{"formula": "amorphous In-Zn mixed oxide with a molar In-to-Zn ratio of 2:1", "case": "Zn atom (bonded to 5 O; 2.73 Å from the defect) at interstitial H (charge +1; as a hydroxyl; nearest metals In at 2.5 Å, In at 2.6 Å, Zn at 2.7 Å, In at 2.8 Å and Zn at 2.9 Å)", "xc": "HSE06 on r2SCAN geometries", "remark": "such values missed their lab check; a learned potential made the glass", "⁶⁷Zn C_Q [MHz]": -18.5}
{"formula": "amorphous indium gallium zinc oxide with an atomic ratio of In:Ga:Zn = 5:1:6", "case": "Zn atom (bonded to 4 O at 1.93 to 2.01 Å), defect-free, quenched sample 7", "xc": "r2SCAN", "remark": "such values missed their lab check; a learned potential made the glass", "⁶⁷Zn C_Q [MHz]": -10.3, "asymmetry parameter η of the electric field gradient tensor": 0.54}
{"formula": "amorphous In-Zn oxide (In:Zn = 1:1)", "case": "Zn atom (bonded to 4 O; 3.51 Å from the defect) at an O vacancy holding one H (charge +1; as H on metal; the missing O was bonded to 1 In and 2 Zn; nearest metals Zn at 1.8 Å, In at 2.1 Å, Zn at 2.4 Å, Zn at 3.4 Å and Zn at 3.5 Å)", "xc": "r2SCAN", "remark": "such values missed their lab check; a learned potential made the glass; the structure isn't a minimum in HSE06", "⁶⁷Zn C_Q [MHz]": 33.3, "asymmetry parameter η of the electric field gradient tensor": 0.60}
{"formula": "amorphous indium gallium zinc oxide with an atomic ratio of In:Ga:Zn = 4:2:3", "case": "Zn atom (bonded to 4 O; 2.43 Å from the defect) at interstitial H (charge -1; as a hydroxyl; nearest metals Zn at 2.4 Å, In at 2.7 Å, In at 2.8 Å, In at 2.8 Å and Ga at 3.4 Å)", "xc": "r2SCAN", "remark": "such values missed their lab check; a learned potential made the glass; it may ionize in a larger cell; metals trap two of the electrons, and in HSE06 such forms are almost never as stable as charge +1; includes a lasting rearrangement of the glass", "⁶⁷Zn C_Q [MHz]": 23.7, "asymmetry parameter η of the electric field gradient tensor": 0.31}
{"formula": "amorphous In-Zn mixed oxide with a molar In-to-Zn ratio of 1:3", "case": "Zn atom (bonded to 4 O; 2.79 Å from the defect) at an O vacancy with one H 3.2 Å away (charge -1; as H on metal; the missing O was bonded to 4 Zn; the metals nearest to the vacant site are Zn at 1.5 Å, Zn at 1.6 Å, Zn at 2.0 Å, Zn at 2.7 Å and Zn at 3.2 Å)", "xc": "r2SCAN", "remark": "such values missed their lab check; a learned potential made the glass; it may ionize in a larger cell; metals trap two of the electrons, and in HSE06 such forms are almost never as stable as charge +1", "⁶⁷Zn C_Q [MHz]": 28.0, "asymmetry parameter η of the electric field gradient tensor": 0.71}
{"formula": "amorphous In-Ga-Zn oxide (In:Ga:Zn = 2:1:3)", "case": "Zn atom (bonded to 4 O; 3.61 Å from the defect) at interstitial H (charge -1; as H on metal; nearest metals Ga at 1.6 Å, Zn at 1.9 Å, Zn at 3.1 Å, In at 3.2 Å and In at 3.3 Å)", "xc": "LAK on r2SCAN geometries", "remark": "such values missed their lab check; a learned potential made the glass; usually not the lowest form at this charge; includes a lasting rearrangement of the glass", "⁶⁷Zn C_Q [MHz]": 18.7}
{"formula": "amorphous Ga-Zn oxide (Ga:Zn = 1:2)", "case": "Zn atom (bonded to 4 O; 3.67 Å from the defect) at an O vacancy holding one H (charge -1; as H on metal; the missing O was bonded to 3 Ga; nearest metals Ga at 1.5 Å, Ga at 1.9 Å, Ga at 2.0 Å, Zn at 2.5 Å and Zn at 3.4 Å)", "xc": "LAK on r2SCAN geometries", "remark": "such values missed their lab check; a learned potential made the glass; it may ionize in a larger cell; metals trap two of the electrons, and in HSE06 such forms are almost never as stable as charge +1", "⁶⁷Zn C_Q [MHz]": 19.0}
{"formula": "amorphous indium gallium zinc oxide with an atomic ratio of In:Ga:Zn = 1:1:4", "case": "Zn atom (bonded to 4 O; 3.73 Å from the defect) at an O vacancy with one H 4.2 Å away (charge -1; as H on metal; the missing O was bonded to 4 Zn; the metals nearest to the vacant site are Zn at 1.5 Å, Zn at 1.7 Å, In at 2.1 Å, Zn at 2.7 Å and Zn at 3.3 Å)", "xc": "r2SCAN", "remark": "such values missed their lab check; a learned potential made the glass; it may ionize in a larger cell; metals trap two of the electrons, and in HSE06 such forms are almost never as stable as charge +1", "⁶⁷Zn C_Q [MHz]": -20.7, "asymmetry parameter η of the electric field gradient tensor": 0.49}
{"formula": "amorphous In-Zn mixed oxide with a molar In-to-Zn ratio of 1:5", "case": "Zn atom (bonded to 4 O; 2.95 Å from the defect) at an O vacancy holding one H (charge +1; as H on metal; the missing O was bonded to 2 In and 1 Zn; nearest metals Zn at 2.0 Å, In at 2.1 Å, In at 2.5 Å, Zn at 2.8 Å and Zn at 3.2 Å)", "xc": "LAK on r2SCAN geometries", "remark": "such values missed their lab check; a learned potential made the glass", "⁶⁷Zn C_Q [MHz]": 35.7}
{"formula": "amorphous Ga-Zn oxide (Ga:Zn = 1:1)", "case": "Zn atom (bonded to 4 O; 2.36 Å from the defect) at interstitial H (charge -1; as a hydroxyl; nearest metals Zn at 2.4 Å, Zn at 2.4 Å, Zn at 2.6 Å, Zn at 2.7 Å and Zn at 3.2 Å)", "xc": "r2SCAN", "remark": "such values missed their lab check; a learned potential made the glass; metals trap two of the electrons; includes a lasting rearrangement of the glass", "⁶⁷Zn C_Q [MHz]": 39.4, "asymmetry parameter η of the electric field gradient tensor": 0.38}
{"formula": "amorphous In-Zn oxide (In:Zn = 1:2)", "case": "Zn atom (with a share of the trapped electrons; neighbours O at 1.91 and 1.98 Å; nearest metal Zn at 2.46 Å; 1.92 Å from the defect) at an O vacancy holding one H (charge -1; as H on metal; the missing O was bonded to 5 Zn; nearest metals Zn at 1.8 Å, Zn at 1.9 Å, Zn at 2.1 Å, Zn at 2.2 Å and Zn at 2.3 Å)", "xc": "HSE06 on r2SCAN geometries", "remark": "such values missed their lab check; a learned potential made the glass; it may ionize in a larger cell; metals trap two of the electrons, and in HSE06 such forms are almost never as stable as charge +1", "⁶⁷Zn C_Q [MHz]": 42.8, "asymmetry parameter η of the electric field gradient tensor": 0.57}
{"formula": "amorphous Ga-Zn oxide (Ga:Zn = 1:5)", "case": "Zn atom (bonded to 4 O; 3.62 Å from the defect) at interstitial H (charge -1; as a hydroxyl; nearest metals Zn at 2.3 Å, Zn at 2.4 Å, Zn at 2.6 Å, Ga at 2.6 Å and Zn at 2.6 Å)", "xc": "HSE06 on r2SCAN geometries", "remark": "such values missed their lab check; a learned potential made the glass; metals trap two of the electrons, and in HSE06 such forms are almost never as stable as charge +1; includes a lasting rearrangement of the glass", "⁶⁷Zn C_Q [MHz]": 23.2}
{"formula": "amorphous indium gallium zinc oxide with an atomic ratio of In:Ga:Zn = 1:3:6", "case": "Zn atom (bonded to 4 O at 1.92 to 2.16 Å), defect-free, quenched sample 5", "xc": "HSE06 on r2SCAN geometries", "remark": "such values missed their lab check; a learned potential made the glass", "⁶⁷Zn C_Q [MHz]": 32.2}
{"formula": "amorphous indium gallium zinc oxide with an atomic ratio of In:Ga:Zn = 2:1:2", "case": "Zn atom (neighbours O at 1.93, 1.96 and 2.05 Å; H at 1.64 Å; nearest metal In at 2.91 Å; 1.64 Å from the defect) at an O vacancy holding two H (charge 0; as two H on metals; the missing O was bonded to 3 In and 1 Zn; nearest metals In at 2.0 Å, Zn at 2.1 Å, In at 2.2 Å, In at 2.3 Å and Zn at 3.6 Å)", "xc": "LAK on r2SCAN geometries", "remark": "such values missed their lab check; a learned potential made the glass", "⁶⁷Zn C_Q [MHz]": 23.8, "asymmetry parameter η of the electric field gradient tensor": 0.09}
{"formula": "amorphous InGaZnO4 with a low mass density of 5.24 g cm⁻³", "case": "Zn atom (bonded to 4 O; 2.38 Å from the defect) at interstitial H (charge +1; as a hydroxyl; nearest metals Zn at 2.4 Å, Zn at 2.4 Å, Zn at 2.7 Å, In at 2.8 Å and Ga at 2.9 Å)", "xc": "r2SCAN", "remark": "such values missed their lab check; a learned potential made the glass; includes a lasting rearrangement of the glass", "⁶⁷Zn C_Q [MHz]": 19.3, "asymmetry parameter η of the electric field gradient tensor": 0.45}
{"formula": "amorphous indium gallium zinc oxide with an atomic ratio of In:Ga:Zn = 3:1:1", "case": "Zn atom (bonded to 5 O at 2.03 to 2.22 Å), defect-free, quenched sample 6", "xc": "r2SCAN", "remark": "such values missed their lab check; a learned potential made the glass", "⁶⁷Zn C_Q [MHz]": 16.2, "asymmetry parameter η of the electric field gradient tensor": 0.27}
{"formula": "amorphous indium gallium zinc oxide with an atomic ratio of In:Ga:Zn = 5:1:3", "case": "Zn atom (bonded to 4 O; 3.85 Å from the defect) at interstitial H (charge -1; as a hydroxyl; nearest metals In at 2.3 Å, Zn at 2.5 Å, In at 2.5 Å, In at 2.7 Å and Zn at 3.0 Å)", "xc": "LAK on r2SCAN geometries", "remark": "such values missed their lab check; a learned potential made the glass; metals trap two of the electrons, and in HSE06 such forms are almost never as stable as charge +1; includes a lasting rearrangement of the glass", "⁶⁷Zn C_Q [MHz]": 21.1}
{"formula": "amorphous In-Ga-Zn oxide (In:Ga:Zn = 2:1:1)", "case": "Zn atom (bonded to 4 O; 3.38 Å from the defect) at interstitial H (charge -1; as a hydroxyl; nearest metals Zn at 2.6 Å, In at 2.7 Å, In at 3.0 Å, In at 3.1 Å and In at 3.1 Å)", "xc": "LAK on r2SCAN geometries", "remark": "such values missed their lab check; a learned potential made the glass; metals trap two of the electrons, and in HSE06 such forms are almost never as stable as charge +1; includes a lasting rearrangement of the glass", "⁶⁷Zn C_Q [MHz]": -15.4}
{"formula": "amorphous indium gallium zinc oxide with an atomic ratio of In:Ga:Zn = 3:2:1", "case": "Zn atom (bonded to 4 O at 1.91 to 2.15 Å), defect-free, quenched sample 3", "xc": "HSE06 on r2SCAN geometries", "remark": "such values missed their lab check; a learned potential made the glass", "⁶⁷Zn C_Q [MHz]": 30.5}
{"formula": "amorphous Ga-Zn mixed oxide with a molar Ga-to-Zn ratio of 2:1", "case": "Zn atom (bonded to 4 O; 3.82 Å from the defect) at interstitial H (charge -1; as a hydroxyl; nearest metals Ga at 2.3 Å, Zn at 2.4 Å, Ga at 2.5 Å, Ga at 2.5 Å and Zn at 2.7 Å)", "xc": "LAK on r2SCAN geometries", "remark": "such values missed their lab check; a learned potential made the glass; metals trap two of the electrons; includes a lasting rearrangement of the glass", "⁶⁷Zn C_Q [MHz]": -5.0}
{"formula": "amorphous indium gallium zinc oxide with an atomic ratio of In:Ga:Zn = 1:3:2", "case": "Zn atom (bonded to 4 O; 2.62 Å from the defect) at interstitial H (charge +1; as a hydroxyl; nearest metals Ga at 2.4 Å, Ga at 2.5 Å, Ga at 2.5 Å, Zn at 2.6 Å and In at 3.1 Å)", "xc": "HSE06 on r2SCAN geometries", "remark": "such values missed their lab check; a learned potential made the glass; the sign means little, as η is near 1", "⁶⁷Zn C_Q [MHz]": -14.7}
{"formula": "amorphous indium gallium zinc oxide with an atomic ratio of In:Ga:Zn = 1:1:2", "case": "Zn atom (neighbours O at 1.93, 1.94 and 2.18 Å; H at 1.61 Å; nearest metal Ga at 2.93 Å; 1.61 Å from the defect) at two interstitial H from a split H2 (charge 0; as one H on metal and a hydroxyl; the metals nearest to either H are Zn at 1.6 Å, Zn at 2.5 Å, In at 2.6 Å, In at 2.6 Å and In at 2.8 Å)", "xc": "HSE06 on r2SCAN geometries", "remark": "such values missed their lab check; a learned potential made the glass", "⁶⁷Zn C_Q [MHz]": 29.8, "asymmetry parameter η of the electric field gradient tensor": 0.27}
{"formula": "amorphous indium gallium zinc oxide with an atomic ratio of In:Ga:Zn = 1:4:1", "case": "Zn atom (bonded to 5 O; 3.70 Å from the defect) at interstitial H (charge -1; as a hydroxyl; nearest metals Ga at 2.5 Å, Ga at 2.6 Å, In at 2.8 Å, Ga at 2.8 Å and Ga at 3.6 Å)", "xc": "LAK on r2SCAN geometries", "remark": "such values missed their lab check; a learned potential made the glass; metals trap two of the electrons, and in HSE06 such forms are almost never as stable as charge +1", "⁶⁷Zn C_Q [MHz]": -17.6}